First-principles data

PBEsol run on ordered Ta0.4Nb0.6N in P-6m2, hexagonal, C_{N} center (next to 3 Nb and 3 Ta), 20% C finished: lattice constant a = 2.950 Å, lattice constant c = 14.28 Å, mean distance from the doped site to its 6 nearest neighbours = 2.214 Å, change in volume per atom = 1.041 %
PBEsol run on NiFe in R-3m, rhombohedral, (10-10) surface plane, 5.0 Å film finished: magnetic moment = 1.74 μB/atom
PBEsol run on ZrHfTiGeO8 in Pm finished: formation energy = -2.89 eV/atom
HSE06 run on marcasite-type osmium diphosphide in Pnnm, orthorhombic, (010) surface plane, 11.8 Å film finished: electron affinity = 4.68 eV
PBE run on Ti2NP in R-3m, rhombohedral, (11-20) surface plane, 7.9 Å film finished: density of states within about 0.2 eV of the Fermi level = 0.557 states/eV per atom
LDA run on TiSn2Se6 in P-3m1, trigonal, In_{Sn} center, 1 in 8 finished: theoretical gap between filled and empty levels = 0.000 eV
r2SCAN run on BaAgO2, (001)-cut slab, about 9 Å thick (on the ordered crystal's own axes) finished: electron affinity = 3.34 eV
HSE06 run on ordered Sn0.5Ge0.5O2 in Cmmm, orthorhombic, neutral V_{Ge} center, 24-atom cell finished: theoretical widest gap near the Fermi level = 0.809 eV, theoretical gap between filled and empty levels = 0.000 eV, net spin moment of the cell = 4 μB, largest spin moment on one atom = 0.588 μB
PBE run on CsCl-type ruthenium monosilicide, (110) surface plane, 6.2 Å film finished: work function = 4.85 eV
PBEsol run on MnFeCoNi5 in P4/mmm finished: lattice constant a = 3.482 Å, lattice constant c = 7.056 Å
PBE0 run on HfGeO4 (hafnium germanate) in P2/c, monoclinic finished: theoretical band gap = 5.89 eV
PBE run on PtSi, (100) film, about 11 Å thick, with Al for the outermost Si finished: density of states within about 0.2 eV of the Fermi level = 0.450 states/eV per atom
LDA run on ordered PdGe0.5Si0.5 in Pmn21, orthorhombic finished: density of states within about 0.2 eV of the Fermi level = 0.246 states/eV per atom
PBE run on Ti3Ni4 in R-3, rhombohedral finished: lattice constant a = 11.26 Å, lattice constant c = 5.052 Å [measured: a = 11.24, c = 5.077 Å (hexagonal cell)]
PBEsol run on YGaAl2N4 in C2/m, (010) surface, 6.1 Å film finished: surface energy = 1.94 J/m2
PBE run on SiGeO4 in Cmmm, (100) surface, 6.1 Å film finished: surface energy = 0.77 J/m2